Calculated properties

| Crystal | System | Functional | Remark | Result |
|---|---|---|---|---|
| BiMe3 adsorbed on α-cristobalite SiO2(101) with 4.9 single silanols per nm² | coverage 0.61 per nm², intact | r2SCAN+rVV10 | this method missed its lab check | adsorption energy (negative if bound) -0.48 eV |
| OH adsorbed on hydroxylated α-Al2O3(0001), with 15.3 bridging OH per nm² | coverage 0.73 per nm², intact | RPBE-D3//r2SCAN+rVV10 | not checked against measurements; at best metastable, as a reacted form is lower in r2SCAN+rVV10 | adsorption energy (negative if bound) -0.57 eV |
| Si(100)-(2×1) with one F on each dimer atom and adsorbed SiH₄ | coverage 0.85 per nm², intact | HSE06-D3//r2SCAN+rVV10 | not checked against measurements | adsorption energy (negative if bound) -0.27 eV |
| TiCl₄ on Si-terminated C54 TiSi₂(111) with 5.9 preadsorbed Cl atoms per nm² | 1.36 nm² cell | r2SCAN+rVV10//rev-vdW-DF2 | the same calculation in rev-vdW-DF2 missed its lab check on clean surfaces; the surface itself rearranges; the layer rearranges into a higher form than its reference, and a lower one may exist | adsorption energy (negative if bound) -0.65 eV; change in adsorption energy from the clean surface (positive if weaker) 0.12 eV |
| HF adsorbed on bare CoSi2(111), ending in a Si-Co-Si trilayer | coverage 0.91 per nm², intact | vdW-DF2 | not checked against measurements | adsorption energy (negative if bound) -0.19 eV |
| HF adsorbed on aminated monoclinic HfO2(001), with 3.8 bridging NH2 and 3.8 bridging OH per nm² | coverage 0.95 per nm², intact | HSE06-D3//r2SCAN+rVV10 | not checked against measurements; the surface is metastable, as it has a lower form; at best metastable, as a reacted form is lower in r2SCAN+rVV10 | adsorption energy (negative if bound) -0.42 eV |
| Cl₂ adsorbed on a β-Si₃N₄(0001) surface terminated with 6.0 NH₂ nm⁻² and 6.0 NH nm⁻² | coverage 0.67 per nm², intact | rev-vdW-DF2//r2SCAN+rVV10 | not checked against measurements | adsorption energy (negative if bound) -0.72 eV |
| HfCp(NMe2)3 adsorbed on bare NiSi(010), in the setting Pnma, whose b is the shortest axis | coverage 0.44 per nm², intact | r2SCAN+rVV10 | not checked against measurements; the thin slab distorts; the surface is metastable, as it has a lower form | adsorption energy (negative if bound) -2.39 eV |
| BH₂OC(CH₃)(CHC(CH₃)(O)) surface species on Co(0001) | - | RPBE//rev-vdW-DF2 | the same calculation in rev-vdW-DF2 missed its lab check | adsorption energy (negative if bound) 0.67 eV; formation energy (against BH3(g), H2O(g), CH4(g) and H2(g)) 5.31 eV |
| GaMe3 adsorbed on bare β-Ga2O3(010) | coverage 0.73 per nm², intact | r2SCAN+rVV10 | not checked against measurements; the surface is metastable, as it has a lower form; at best metastable, as a reacted form is lower in r2SCAN+rVV10 | adsorption energy (negative if bound) -1.53 eV |
| SiCl3OCH(CH3)2 adsorbed on Si/Ti-terminated Ti5Si3(0001) | - | RPBE//rev-vdW-DF2 | the same calculation in rev-vdW-DF2 missed its lab check; its magnetic state may differ from rev-vdW-DF2's; the program warned about an electronic state; some starts fell apart, so it may be short-lived | adsorption energy (negative if bound) -0.79 eV; formation energy (against CH4(g), H2O(g), SiH4(g), HCl(g) and H2(g)) -1.03 eV |
| CoCp(CO)2 adsorbed on 4H-SiC(0001), with one OH on each top Si atom | coverage 1.02 per nm², intact | RPBE-D3//r2SCAN+rVV10 | not checked against measurements; an idealized termination | adsorption energy (negative if bound) -0.53 eV |
| HfCl4 adsorbed on GaAs(100)-(2×2), ending in As dimers with one H each | coverage 0.78 per nm², intact | HSE06-D3//r2SCAN+rVV10 | not checked against measurements | adsorption energy (negative if bound) -1.24 eV |
| GaEt3 adsorbed on a free monolayer of h-BN | coverage 0.74 per nm², intact | HSE06-D3//r2SCAN+rVV10 | not checked against measurements | adsorption energy (negative if bound) -0.72 eV |
| MoO₂Cl₂ on the wurtzite ZnO (101̄0) surface, bare | coverage 0.75 per nm², intact | r2SCAN+rVV10 | not checked against measurements; partly dissociated, with a bond stretched by over 18%; at best metastable, as a reacted form is lower in r2SCAN+rVV10 | adsorption energy (negative if bound) -2.79 eV |
| Co(CO)₃(NO) adsorbed on the clean Cu(111) surface | coverage 1.14 per nm², intact | rev-vdW-DF2 | the same calculation in r2SCAN+rVV10 missed its lab check | adsorption energy (negative if bound) -0.60 eV |
| Ti(C₆H₆)₂ adsorbed on the Al-terminated Al₃Ti(110) surface | - | RPBE//rev-vdW-DF2 | the same calculation in rev-vdW-DF2 missed its lab check | adsorption energy (negative if bound) 0.21 eV; formation energy (against Ti(s), CH4(g) and H2(g)) 14.65 eV |
| AlMe2Cl adsorbed on fluorinated bixbyite Y2O3(111), with 9.3 F per nm² | coverage 0.52 per nm², intact | HSE06-D3//r2SCAN+rVV10 | not checked against measurements; one of several forms of this termination; counts from the monomer, though the vapour can be largely dimers | adsorption energy (negative if bound) -2.78 eV |
| NiCp2 adsorbed on bare Ge(100), with buckled dimers (p(2×2)) | coverage 0.78 per nm², intact | ωB97M-V//r2SCAN+rVV10 | the same calculation in r2SCAN+rVV10 missed its lab check; partly dissociated, with a bond stretched by over 18% | adsorption energy (negative if bound) -1.52 eV |
| SiH₂ adsorbed on Ru(0001) precovered with 1 ML H in fcc hollows | coverage 0.99 per nm², intact | rev-vdW-DF2 | not checked against measurements; a bond of the surface opens | adsorption energy (negative if bound) -3.02 eV |
| atomic Br adsorbed on TiN(111), with a full layer of NH in the places of the next N | coverage 1.08 per nm² | rev-vdW-DF2 | not checked against measurements; an idealized termination | adsorption energy (negative if bound) -2.55 eV; adsorption energy (against half a free Br2 molecule) -1.31 eV |
| Al(N(CH₃)₂)(C₂H₅)₂* on Al/Sc-terminated Al₃Sc(111) | - | rev-vdW-DF2 | this method missed its lab check | adsorption energy (negative if bound) -1.86 eV; formation energy (against Al(s), CH4(g), NH3(g) and H2(g)) 2.60 eV |
| W(NtBu)2(NMe2)2 adsorbed on Si0.5Ge0.5(100)-(2×1), with one H on each dimer atom | coverage 0.41 per nm², intact | r2SCAN+rVV10 | not checked against measurements; one random arrangement of the alloy | adsorption energy (negative if bound) -0.71 eV |
| CO on a fluorinated rutile SnO₂(110) slab with 4.7 terminal and 4.7 bridging F per square nanometre | coverage 0.78 per nm², intact | r2SCAN+rVV10 | not checked against measurements; depends on the slab's thickness | adsorption energy (negative if bound) -0.22 eV |
| H₂ on the (321) surface of molybdenum precovered with 10.8 fluorine atoms per nm² | 1.11 nm² cell | r2SCAN+rVV10//rev-vdW-DF2 | the same calculation in rev-vdW-DF2 missed its lab check on clean surfaces | adsorption energy (negative if bound) -0.08 eV |
| GaMe3 adsorbed on diamond(100)-(2×1), with one H on each dimer atom | coverage 0.99 per nm², intact | ωB97M-V//r2SCAN+rVV10 | not checked against measurements | adsorption energy (negative if bound) -0.52 eV |
| N₂ on defective single-layer MoS₂ (unsupported), with 1 in 16 S sites of the top S layer vacant | coverage 0.72 per nm², intact | rev-vdW-DF2//r2SCAN+rVV10 | not checked against measurements | adsorption energy (negative if bound) -0.13 eV |
| CHCCHCHCCH adsorbed on W(110) | - | optB88-vdW//rev-vdW-DF2 | the same calculation in rev-vdW-DF2 missed its lab check | adsorption energy (negative if bound) -8.24 eV; formation energy (against CH4(g) and H2(g)) 3.00 eV |
| CH2CO adsorbed on Ni-terminated δ-Ni2Si(100) (axes b < a < c) | - | r2SCAN+rVV10//rev-vdW-DF2 | the same calculation in rev-vdW-DF2 missed its lab check | adsorption energy (negative if bound) -1.65 eV; formation energy (against CH4(g), H2O(g) and H2(g)) 2.64 eV |
| SiI4 adsorbed on Co/Si-terminated CoSi(100) | - | r2SCAN+rVV10//rev-vdW-DF2 | the same calculation in rev-vdW-DF2 missed its lab check; an adsorbate has partly split; the slab's lower magnetic state isn't used | adsorption energy (negative if bound) -3.54 eV; formation energy (against HI(g), SiH4(g) and H2(g)) -6.30 eV |
| adsorbed NO on clean anatase-TiO₂(101) | coverage 0.86 per nm², intact | RPBE-D3//r2SCAN+rVV10 | not checked against measurements | adsorption energy (negative if bound) -0.30 eV |
| Rh(acac)(CO)2 adsorbed on Rh(111) precovered with 6.4 CH3 per nm² | 1.57 nm² cell, acac: acetylacetonate | rev-vdW-DF2 | this method missed its lab check on clean surfaces | adsorption energy (negative if bound) -2.52 eV; change in adsorption energy from the clean surface (positive if weaker) 0.76 eV |